DFT results

compound, space group, method, remark, electron effective mass m* [m_e]
MgCd3Zn2S6 (magnesium cadmium zinc sulfide), "P3m1, no. 156", HSE06, -, 0.20
Ag2 Cd1 Se4 Si1, "Pmn2_1, no. 31", r2SCAN, -, 0.13
In3Al4Sb7 (indium aluminum antimonide), "R3m, no. 160", vdW-DF-C09, -, 0.04
ordered GaSe0.75S1.25, "P1, no. 1", r2SCAN, -, 0.31
NaLi2WO3F3, R3, HSE06, -, 4.18
Au1 Rb1 S2 Se1, "C2/c, no. 15", r2SCAN, -, 0.61
BaCaPI, R3m, PBEsol, -, 0.46
ordered BaSe0.25Te0.75, "Pmmm, no. 47", r2SCAN+D4, doubtful, 0.39
ZnMoO4, P21/c, MS0, -, 2.76
BaCaAuSb (barium calcium gold antimonide), "F-43m, no. 216", PBEsol, -, 0.13
Br5 Ca1 Cl1 Pb2, "Cm, no. 8", rVV10, -, 0.55
BaSnPbO3 (barium tin lead oxide), "Cc, no. 9", r2SCAN, doubtful, 0.70
PbCd2Se3 (lead cadmium selenide), "P3m1, no. 156", PBEsol, -, 0.20
InAlSe3, Cc, rMS-RPBEl, -, 0.24
ordered Ba0.5Sr1.5TeBr2, "Pm, no. 6", rVV10, doubtful, 0.52
Pb4Cd2Se3S3, C2, TASK, -, 0.25